Computed values

Si(111):H with one H per top Si, etch step (*Si)GeHCl2 → *SiCl + GeHCl(g) (GeHCl leaving), cell area 1.15 nm²
functional: r²SCAN+rVV10
d(Si–Cl) of the new bond in the product: 2.09 Å